Task: estimate the PBEsol result for monoclinic GaMo4Se4S4 (Cm, #8) ([001] axis strained uniaxially by -2.25%).
Answer: unit-cell edge length a 11.93 angstrom, cell length b 7.054 angstrom, c-axis lattice parameter 6.772 angstrom, volumetric mass density 6.278 g/cc, mean distance to the closest neighbouring atom 2.361 angstrom and shortest center-to-vertex distance in the Mo coordination polyhedron 2.319 angstrom

Q: What does PBE give for orthorhombic AlIn6BN2P6 (Imm2, #44) ([010] axis strained uniaxially by +0.75%)?
A: The unit-cell edge length a is 7.725 angstrom, the cell length b is 7.868 angstrom, the c-axis lattice parameter is 11.02 angstrom, the volumetric mass density is 4.665 g/cc, the mean distance to the closest neighbouring atom is 2.182 angstrom and the shortest center-to-vertex distance in the N coordination polyhedron is 2.200 angstrom.